{"formula": "Ta10Ge5Si", "sg": "No. 22", "case": "vanadium atom occupying a Ta lattice site (4-fold site), 1-in-20 replacement", "xc": "GGA-PBEsol", "ΔE_sub [eV]": -0.22}
{"formula": "Ce5Si3", "sg": "No. 140", "case": "Ga atom occupying a Si lattice site (Ga(Si)) (10-fold site), 1-in-12 replacement", "xc": "GGA-PBEsol", "ΔE_sub [eV]": 0.60}
{"formula": "SnAuZr4C2", "sg": "No. 187", "case": "Pt atom occupying an Au lattice site (Pt(Au)), 1-in-4 replacement", "xc": "PET-OMat-S (machine-learned potential)", "ΔE_sub [eV]": -0.36}
{"formula": "Ag2BaSb2", "sg": "No. 67", "case": "Sr atom occupying a Ba lattice site (Sr(Ba)), 1-in-6 replacement", "xc": "r²SCAN", "ΔE_sub [eV]": 0.45}
{"formula": "Zr8N3O2", "sg": "No. 12", "case": "Sn atom occupying a Zr lattice site (Sn(Zr)) (next to 2 N and 2 O), 1-in-16 replacement", "xc": "GAM", "remark": "doubtful: it includes the strain energy of another functional's geometry", "ΔE_sub [eV]": 1.92}
{"formula": "Ru3Zr2Hf", "sg": "No. 123", "case": "Y atom occupying a Hf lattice site (Y(Hf)), 1-in-4 replacement", "xc": "r²SCAN", "ΔE_sub [eV]": 1.06}
{"formula": "tetragonal strontium titanate", "sg": "No. 140", "case": "Ba atom occupying a Ti lattice site (Ba(Ti)), 1-in-8 replacement", "xc": "rVV10", "remark": "doubtful: it includes the strain energy of another functional's geometry", "ΔE_sub [eV]": 9.44}
{"formula": "Y3CuAl3", "sg": "P-1", "case": "Ge substituting for Al (next to 2 Al), 1 in 12", "xc": "GGA-PBEsol", "ΔE_sub [eV]": -1.43}
{"formula": "Zn2Cd4Se3Te3", "sg": "No. 156", "case": "Bi atom occupying a Cd lattice site (Bi(Cd)) (site 3 of 4), 1-in-12 replacement", "xc": "MS-PBEl", "remark": "doubtful: it includes the strain energy of another functional's geometry", "ΔE_sub [eV]": 2.10}
{"formula": "4H-zinc sulfide", "sg": "No. 186", "case": "Ca atom occupying a Zn lattice site (Ca(Zn)) (site 2 of 2), 1-in-16 replacement", "xc": "PET-OMat-S (machine-learned potential)", "ΔE_sub [eV]": -1.48}
{"formula": "stannite Cu2CdSnSe4", "sg": "I-42m", "case": "Sc substituting for Sn, 1 in 4", "xc": "HSE", "remark": "doubtful: it includes the strain energy of another functional's geometry", "ΔE_sub [eV]": -2.14}
{"formula": "SnInI3", "sg": "No. 63", "case": "Te atom occupying an I lattice site (Te(I)) (site 2 of 2), 1-in-18 replacement", "xc": "vdW-DF3-opt1", "remark": "doubtful: it includes the strain energy of another functional's geometry", "ΔE_sub [eV]": 1.68}
{"formula": "CdS (cadmium sulfide)", "sg": "No. 8", "case": "As atom occupying a S lattice site (As(S)) (site 4 of 6), 1-in-24 replacement", "xc": "r²SCAN", "ΔE_sub [eV]": 2.49}
{"formula": "MoCs2OBr5", "sg": "No. 107", "case": "N atom occupying an O lattice site (N(O)), 1-in-4 replacement", "xc": "HSE", "ΔE_sub [eV]": 3.41}
{"formula": "Zn4Cu3Au", "sg": "No. 123", "case": "In atom occupying a Zn lattice site (In(Zn)), 1-in-16 replacement", "xc": "HSE", "remark": "doubtful: it relaxed to a cell whose proportions differ from the given one's by over 8%", "ΔE_sub [eV]": 0.28}
{"formula": "Na2KSbCl6", "sg": "No. 146", "case": "Cd atom occupying a Na lattice site (Cd(Na)) (site 1 of 2), 1-in-8 replacement", "xc": "MACE-MPA-0 (machine-learned potential)", "ΔE_sub [eV]": 1.98}